First-principles data

Mg3RhGa4 (C2/m) | r2SCAN | nearest-neighbour Rh–Ga distance 2.51 Å | nearest-neighbour Mg–Rh distance 2.68 Å | nearest-neighbour Mg–Ga distance 2.74 Å
orthorhombic Ti2CuN (Cmcm, orthorhombic) | r2SCAN | nearest-neighbour Ti–N distance 2.06 Å | d_NN(Cu–Cu) 2.45 Å
orthorhombic La4Ni3Ge8 (Pmm2, orthorhombic) | r2SCAN | nearest-neighbour Ni–Ge distance 2.37 Å | d_NN(Ge–Ge) 2.57 Å | nearest-neighbour La–Ge distance 3.14 Å
hexagonal BaZnGa (P-6m2, hexagonal) | r2SCAN | nearest-neighbour Zn–Ga distance 2.54 Å | nearest-neighbour Ba–Zn distance 3.61 Å
orthorhombic Sr8InAl2 (Immm, orthorhombic) | r2SCAN | nearest-neighbour Sr–Al distance 3.48 Å | d_NN(Sr–Sr) 3.51 Å | nearest-neighbour Sr–In distance 3.68 Å
Ca2IrPt3Al4 (P-4m2) | r2SCAN | nearest-neighbour Ir–Al distance 2.47 Å | nearest-neighbour Pt–Al distance 2.47 Å | nearest-neighbour Ca–Al distance 3.22 Å
Ta2NbAu (Cmmm) | r2SCAN | d_NN(Au–Au) 2.82 Å | d_NN(Nb–Nb) 2.82 Å | d_NN(Ta–Ta) 2.82 Å
orthorhombic MnNi14Zn (Amm2, orthorhombic) | r2SCAN | d_NN(Ni–Ni) 2.46 Å | nearest-neighbour Ni–Zn distance 2.46 Å | nearest-neighbour Mn–Ni distance 2.47 Å
monoclinic Rb3NpO4(OH)2·3H2O (C2/c, monoclinic) | r2SCAN | nearest-neighbour O–H distance 0.97 Å | nearest-neighbour Np–O distance 1.87 Å | nearest-neighbour Rb–O distance 2.90 Å
Zr3Ir2CuZnAl2 (Amm2) | r2SCAN | nearest-neighbour Cu–Al distance 2.49 Å | nearest-neighbour Cu–Zn distance 2.51 Å | nearest-neighbour Ir–Al distance 2.70 Å | nearest-neighbour Zr–Ir distance 2.76 Å
triclinic C15H23AlSi (P-1, triclinic) | r2SCAN+rVV10 | nearest-neighbour C–H distance 1.08 Å | d_NN(C–C) 1.36 Å | nearest-neighbour Si–C distance 1.86 Å | nearest-neighbour Al–C distance 1.97 Å
Y3Au4Si4 (Immm) | r2SCAN | d_NN(Si–Si) 2.43 Å | nearest-neighbour Au–Si distance 2.49 Å | nearest-neighbour Y–Au distance 3.03 Å | nearest-neighbour Y–Si distance 3.04 Å
tetragonal ScZr2Ge2 (P4/mbm, tetragonal) | r2SCAN | d_NN(Ge–Ge) 2.69 Å | nearest-neighbour Zr–Ge distance 2.79 Å | nearest-neighbour Sc–Ge distance 2.81 Å
Ta4Nb3Sn (P4/mmm) | r2SCAN | nearest-neighbour Ta–Nb distance 2.83 Å | nearest-neighbour Ta–Sn distance 2.94 Å
cubic Ba4Sb3 (I-43d, cubic) | r2SCAN+rVV10 | nearest-neighbour Ba–Sb distance 3.51 Å
monoclinic Na3LiPu2S6 (C2/m, monoclinic) | r2SCAN | nearest-neighbour Pu–S distance 2.69 Å | nearest-neighbour Li–S distance 2.79 Å | nearest-neighbour Na–S distance 2.84 Å